HSE06 hybrid DFT run on monoclinic HfO2 [#14], N substituting for O, O sublattice position coordinated by 3 Hf atoms, mean separation 2.08 Å, total spin magnetization 0 μB (charge state +3), 1 μB (charge state +2), metastable state of the +2 defect (remark: one charge is never the lowest (negative U); a lower electronic state was found; the host also self-traps holes; such energies were too low in their lab check) finished: vertical photoionisation energy for hole release from charge state +3 = 5.39 eV
HSE06 hybrid DFT run on β-Si3N4, H interstitial defect next to B substituting for Si, total magnetic moment 0 μB for q = 0 and 1 μB for q = -1, metastable configuration at q = -1 (remark: it has rearranged away from the named sites; one charge is never the lowest (negative U); such energies were too low in their lab check) finished: vertical optical transition energy for electron ionization at q = -1 = 2.03 eV, vertical PL energy, valence band hole captured by the defect at q = -1 = 3.74 eV
DD-r²SCAN run on wurtzite GaN, O interstitial defect, total magnetic moment 1 μB for q = -1 and 0 μB for q = -2, metastable configuration at q = -2 (remark: one charge is never the lowest (negative U); such values missed their lab check) finished: vertical optical transition energy for electron ionization at q = -2 = 2.08 eV, vertical PL energy, valence band hole captured by the defect at q = -2 = 1.61 eV
DD-r²SCAN run on 4H-SiC [#186], Cr substituting for Si, k configuration on the Si sublattice, M(q = -1) = 3 μ_B, M(q = -2) = 4 μ_B (remark: such values missed their lab check) finished: vertical optical transition energy for electron ionization at q = -2 = 0.65 eV, vertical PL energy, valence band hole captured by the defect at q = -2 = 2.85 eV